First-principles data

formula; space group; system; theory; remark; result
gas-phase reaction SiF3(NEt2) → SiF3(NHEt) + C2H4; -; -; PBE0-D3(BJ); not checked against measurements; one-step entropy change on activation at 298 K and 1 bar 6 J/(mol K)
C; #227; Ge-vacancy complex, charge -1, spin 1/2, about C2h symmetry, nucleus: Ge with 6 C at 2.00 to 2.02 Å, part of the defect, 2.02 Å from the atom with the most spin; HSE; the isotropic part lacks core polarization; "a_iso(⁷³Ge) 51.0 MHz; anisotropic ⁷³Ge hyperfine coupling constant b (A∥ = a + 2b) -1.02 MHz"